formula & symmetry & case & theory & remark & electron effective mass [mₑ] & lab value \\
\hline
InGa$_{5}$N$_{6}$ & R3 & (11-20) in-plane biaxial strain of +1.6%, no out-of-plane cell relaxation & PBE & - & 0.11 & - \\
LiCuO & Cmme & - & PBEsol & - & 0.46 & - \\
TiSi3O8 & Fmm2 & - & PBE & doubtful & 5.95 & - \\
Sr2ZrHfO6 & P4/mcc & - & PBEsol & - & 0.67 & - \\
BaPbTi$_{2}$O$_{6}$ & Pmm2 & -3% isotropic strain within the (100) plane & PBE & doubtful & 0.82 & - \\
mercurous sulphate (Hg$_{2}$SO$_{4}$) & P2/c & -3% isotropic strain within the (001) plane & rev-vdW-DF2 & - & 0.39 & - \\
ordered InSe$_{0.25}$S$_{0.75}$ & Pm & - & PBE & doubtful: it relaxed to a cell whose proportions differ from the given one's by over 8% & 0.38 & - \\
ordered Ba$_{0.5}$Sr$_{0.5}$FCl & Imma & [001] axis strained by +1.5%, remaining dimensions unchanged & PBE & - & 0.60 & - \\
YInGa2Al2P6 & Cm & - & PBEsol & - & 0.22 & - \\
2H-carborundum & P6$_{3}$mc & [11-20] axis strained by -2.25%, remaining dimensions unchanged & GLLB-SC & - & 0.37 & unstrained SiC (α, wurtzite, P63mc): electron mass 0.6 m_e \\
SnGeO2 & Cm & - & rev-vdW-DF2 & - & 0.34 & - \\
scandium mononitride (ScN) & P6$_{3}$/mmc & (0001) in-plane biaxial strain of +1.5%, no out-of-plane cell relaxation & PBE & - & 0.38 & - \\
HfSn$_{3}$O$_{8}$ & C2/m & (001) in-plane biaxial strain of +2.4%, no out-of-plane cell relaxation & PBEsol & - & 0.24 & - \\
ordered TlIn$_{0.5}$Ga$_{0.5}$Se$_{2}$ & I-42m & - & PBEsol & doubtful: the gap is so narrow that the bands may be inverted & 0.37 & - \\
SnTiSe$_{4}$ & I-4 & - & GLLB-SC & - & 0.60 & - \\
ordered InP$_{0.75}$As$_{0.25}$ & Pmm2 & - & r²SCAN & - & 0.06 & - \\